DFT results

[r2SCAN meta-GGA] tetragonal tungsten(VI) oxide (space group P4/ncc), +0.75% uniaxial strain along [001] (remark: doubtful): conduction-band effective mass = 0.31 m_0 [measured: unstrained WO3 (P21/c): electron mass = 0.9 m_e (298 K, approximate value)]
[rev-vdW-DF2] RbAu2PSe4 (space group I222), +0.75% biaxial strain in the (001) plane: conduction-band effective mass = 0.35 m_0
[DFT-LDA] fcc argon: conduction-band effective mass = 0.50 m_0 [measured: electron mass = 0.45 m_e (solid, from Wannier series of CH3I impurity, impurity exciton spectra)]
[r2SCAN+D3(BJ)] C8H6N2O2Se4 (space group P-1), at 1.5 GPa (remark: doubtful): conduction-band effective mass = 0.50 m_0
[rVV10] tin tetrafluoride (SnF4) (space group C2/c): conduction-band effective mass = 0.48 m_0
[rMGGAC] CsNa2Bi (space group R-3m): conduction-band effective mass = 0.15 m_0
[GGA-PBEsol] KZnCoH6 (space group P312), at 10 GPa: conduction-band effective mass = 1.25 m_0
[r2SCAN+D3(BJ)] ordered Mg0.5Cd0.5GeO2 (space group Pmm2) (remark: doubtful): conduction-band effective mass = 1.22 m_0